monoclinic ZrO2 (space group P21/c), Cl on O's site next to N on O's site, charge -1, spin 1/2, on the O site with 4 Zr at a mean 2.21 Å and the O site with 3 Zr at a mean 2.09 Å, about C1 symmetry, nucleus: Zr with 7 O at 2.06 to 2.30 Å, 5.56 Å from the atom with the most spin | HSE06 hybrid DFT (remark: hardly checked against measurements for such a metal; much of the isotropic part may be the PAW potential's error; the isotropic part is numerically unsure by about 3 MHz; the orbital term is left out, and may be large; the isotropic part lacks core polarization) | isotropic ⁹¹Zr hyperfine coupling a: -5.34 MHz
zircon (ZrSiO<sub>4</sub>), hydrogen interstitial neighboring the hydrogen interstitial, charge -1, spin 1/2, about C1 symmetry, nucleus: Zr with 8 O at 2.19 to 2.33 Å and 1 H at 2.31 Å, with the most spin | r2SCAN on HSE06 geometries (remark: hardly checked against measurements for such a metal; this charge is never the stable one; much of the isotropic part may be the PAW potential's error; the isotropic part is numerically unsure by about 3 MHz; the orbital term is left out, and may be large; the isotropic part lacks core polarization; in a test radical the isotropic part was over 25% off the all-electron value) | isotropic ⁹¹Zr hyperfine coupling a: 110 MHz
bixbyite yttria, hydrogen interstitial neighboring zirconium incorporated on the yttrium sublattice, charge -1, spin 1/2, on the Y site with 6 O at a mean 2.28 Å, about C1 symmetry, nucleus: Zr with 6 O at 2.15 to 2.26 Å, part of the defect and with the most spin | DD-PBE0 on HSE06 geometries (remark: hardly checked against measurements for such a metal; much of the isotropic part may be the PAW potential's error; the isotropic part is numerically unsure by about 3 MHz; the orbital term is left out, and may be large; the isotropic part lacks core polarization) | isotropic ⁹¹Zr hyperfine coupling a: -52.1 MHz
ordered Hf<sub>0.5</sub>Zr<sub>0.5</sub>O<sub>2</sub> (space group Pc), lanthanum incorporated on the hafnium sublattice, polar orthorhombic phase, Hf and Zr in alternate (001) planes, charge +1, spin 1, about C1 symmetry, nucleus: Zr with 7 O at 2.03 to 2.28 Å, 8.3 Å from the atom with the most spin | HSE06 hybrid DFT (remark: a lower, rearranged state exists; the defect's images may have set the spin's place; the isotropic part is numerically unsure by about 3 MHz; the isotropic part lacks core polarization) | isotropic ⁹¹Zr hyperfine coupling a: -7.18 MHz
monoclinic HfO2 (space group P21/c), Zr on Hf's site next to interstitial O, charge -1, spin 1/2, about C1 symmetry, nucleus: Zr with 8 O at 2.06 to 2.38 Å, part of the defect, 2.35 Å from the atom with the most spin | HSE06 hybrid DFT (remark: this charge is never the stable one; the isotropic part is numerically unsure by about 3 MHz; the isotropic part lacks core polarization) | isotropic ⁹¹Zr hyperfine coupling a: 4.16 MHz